DFT results

[LDA (VWN)] FeSb2 (I4/mcm): near-Fermi-level density of states (DOS, window half-width ≈ 0.2 eV) = 0.963 states/eV per atom, spin polarization near EF = -46.32 %, largest local spin magnetic moment μ_spin = 2.290 Bohr magnetons
[PBEsol] Hf₂CO (I4₁/amd): near-Fermi-level density of states (DOS, window half-width ≈ 0.2 eV) = 0.291 states/eV per atom, G_VRH = 140.9 GPa, Hill-averaged Young's modulus = 351.5 GPa, C11 = 563.2 GPa, C12 = 98.02 GPa, C13 = 92.49 GPa
[HSE06] ScTiW4 (F-43m): near-Fermi-level density of states (DOS, window half-width ≈ 0.2 eV) = 0.640 states/eV per atom
[SOGGA] WRh₃ (P6₃/mmc): near-Fermi-level density of states (DOS, window half-width ≈ 0.2 eV) = 0.722 states/eV per atom
[AM05] SrMgAu2 (P4/mmm), on the lattice of CaMgAu2: near-Fermi-level density of states (DOS, window half-width ≈ 0.2 eV) = 0.441 states/eV per atom
[HSE06] Zr2N (P42/mnm): near-Fermi-level density of states (DOS, window half-width ≈ 0.2 eV) = 0.369 states/eV per atom
[r²SCAN] Ni₃ZnC (Pm-3m), ε_biax = +1.6% in the (001) plane: near-Fermi-level density of states (DOS, window half-width ≈ 0.2 eV) = 0.912 states/eV per atom, total energy per atom referenced to zero strain = 6.627 meV per atom, average of the two in-plane principal stresses (tension taken as positive) = 6.166 GPa
[PBEsol] BaPt₂Zn₄ (I4/mmm): near-Fermi-level density of states (DOS, window half-width ≈ 0.2 eV) = 0.390 states/eV per atom, G_VRH = 42.79 GPa, Hill-averaged Young's modulus = 113.9 GPa, C11 = 172.7 GPa, C12 = 100.7 GPa, C13 = 51.11 GPa
[HLE17] Ta₃Cr₂ (I4/mmm), fixed Ta₃Mo₂ cell: near-Fermi-level density of states (DOS, window half-width ≈ 0.2 eV) = 1.281 states/eV per atom
[PBEsol] TiCo2ZnGe2 (P-3m1), on the lattice of ScCo2ZnGe2: near-Fermi-level density of states (DOS, window half-width ≈ 0.2 eV) = 0.801 states/eV per atom, unscreened plasma energy averaged over polarisation directions = 3.159 eV, in-plane Drude plasma frequency = 3.050 eV, intraband plasma frequency ωp (E ∥ c) = 3.367 eV, direction-averaged ρλ = 13.74 10⁻¹⁶ Ω m², bulk resistivity × MFP, basal plane = 14.70 10⁻¹⁶ Ω m²
[r²SCAN] Ag₂InGa (P4/mmm): near-Fermi-level density of states (DOS, window half-width ≈ 0.2 eV) = 0.316 states/eV per atom
[r²SCAN] Nb₂AuC (R-3m), ε_biax = +0.5% in the (10-10) plane: near-Fermi-level density of states (DOS, window half-width ≈ 0.2 eV) = 0.496 states/eV per atom, Fermi velocity averaged over the Fermi surface = 4.875 10⁵ m/s, total energy per atom referenced to zero strain = 0.760 meV per atom, average of the two in-plane principal stresses (tension taken as positive) = 1.711 GPa
[HSE12s] ZnAg (I4₁/amd): near-Fermi-level density of states (DOS, window half-width ≈ 0.2 eV) = 0.228 states/eV per atom, Fermi velocity averaged over the Fermi surface = 13.41 10⁵ m/s
[rMS-RPBEl] Ti2Ni (I4/mmm), -1.2% biaxial strain in the (001) plane: near-Fermi-level density of states (DOS, window half-width ≈ 0.2 eV) = 0.777 states/eV per atom, Fermi velocity averaged over the Fermi surface = 3.476 10⁵ m/s, total energy per atom referenced to zero strain = 2.174 meV per atom, average of the two in-plane principal stresses (tension taken as positive) = -1.964 GPa
[r²SCAN] BaMnGa₂Ge (P4/mmm), ε_biax = +1.2% in the (100) plane: near-Fermi-level density of states (DOS, window half-width ≈ 0.2 eV) = 0.410 states/eV per atom, total energy per atom referenced to zero strain = 3.931 meV per atom, average of the two in-plane principal stresses (tension taken as positive) = 2.431 GPa
[HSE06+D3(BJ)] Hf₂TaSe₄Te₂ (P3m1), under uniaxial strain of +1% in the [1-100] direction: near-Fermi-level density of states (DOS, window half-width ≈ 0.2 eV) = 0.304 states/eV per atom, total energy per atom referenced to zero strain = 0.698 meV per atom, σ_uniaxial (tensile > 0) = 1.019 GPa
[GFN1-xTB (tight binding)] Si₃C₂Ge (I-4m2), ε_biax = +3% in the (100) plane, all other strains zero: near-Fermi-level density of states (DOS, window half-width ≈ 0.2 eV) = 0.080 states/eV per atom
[PBEsol] HfPt₂Se₄Te₂ (P-3m1) (remark: doubtful): near-Fermi-level density of states (DOS, window half-width ≈ 0.2 eV) = 0.322 states/eV per atom
[r²SCAN] HfZrN₂ (Pmma): near-Fermi-level density of states (DOS, window half-width ≈ 0.2 eV) = 0.263 states/eV per atom
[HSE06] LaNiAl₃ (I4mm): near-Fermi-level density of states (DOS, window half-width ≈ 0.2 eV) = 0.406 states/eV per atom
[LDA] HfTeSe (C2/m): near-Fermi-level density of states (DOS, window half-width ≈ 0.2 eV) = 0.134 states/eV per atom
[LDA+U+SOC] MgIn₃O (Pm-3m): near-Fermi-level density of states (DOS, window half-width ≈ 0.2 eV) = 0.434 states/eV per atom
[PBEsol] Ta₂Pb (I4/mmm), ε_biax = -3.6% in the (110) plane, all other strains zero: near-Fermi-level density of states (DOS, window half-width ≈ 0.2 eV) = 0.393 states/eV per atom, Fermi velocity averaged over the Fermi surface = 5.257 10⁵ m/s, total energy per atom referenced to zero strain = 67.81 meV per atom, average of the two in-plane principal stresses (tension taken as positive) = -17.34 GPa
[PBEsol] ScPt₅P (P4/mmm): near-Fermi-level density of states (DOS, window half-width ≈ 0.2 eV) = 0.198 states/eV per atom, G_VRH = 86.23 GPa, Hill-averaged Young's modulus = 230.4 GPa, C11 = 335.0 GPa, C12 = 213.0 GPa, C13 = 157.3 GPa
[LDA] MgFePt₂ (P4/mmm): near-Fermi-level density of states (DOS, window half-width ≈ 0.2 eV) = 0.533 states/eV per atom, Fermi velocity averaged over the Fermi surface = 4.895 10⁵ m/s, spin polarization near EF = -43.10 %, largest local spin magnetic moment μ_spin = 2.952 Bohr magnetons
[HSE06] Sr₂Pt₃Ge (R-3m): near-Fermi-level density of states (DOS, window half-width ≈ 0.2 eV) = 0.387 states/eV per atom, G_VRH = 37.17 GPa, Hill-averaged Young's modulus = 100.1 GPa, C11 = 186.9 GPa, C12 = 64.79 GPa, C13 = 71.25 GPa
[HSE12s] SrIrGe2 (R-3m), +2.25% biaxial strain in the (0001) plane, other dimensions held: near-Fermi-level density of states (DOS, window half-width ≈ 0.2 eV) = 0.600 states/eV per atom, Fermi velocity averaged over the Fermi surface = 4.276 10⁵ m/s, total energy per atom referenced to zero strain = 18.22 meV per atom, average of the two in-plane principal stresses (tension taken as positive) = 5.579 GPa
[PBEsol] NiAlGe (F-43m): near-Fermi-level density of states (DOS, window half-width ≈ 0.2 eV) = 0.342 states/eV per atom, Fermi velocity averaged over the Fermi surface = 8.937 10⁵ m/s
[AM05] ScCuRhSi2 (I-4m2): near-Fermi-level density of states (DOS, window half-width ≈ 0.2 eV) = 0.635 states/eV per atom
[LDA (VWN)] BaZn2GaSi (I4mm): near-Fermi-level density of states (DOS, window half-width ≈ 0.2 eV) = 0.327 states/eV per atom
[r2SCAN+SOC] MgAuSb (F-43m), on the lattice of MgPtSb: near-Fermi-level density of states (DOS, window half-width ≈ 0.2 eV) = 0.112 states/eV per atom
[HSEsol] Y3B2 (R-3m), on the lattice of Y3C2: near-Fermi-level density of states (DOS, window half-width ≈ 0.2 eV) = 0.854 states/eV per atom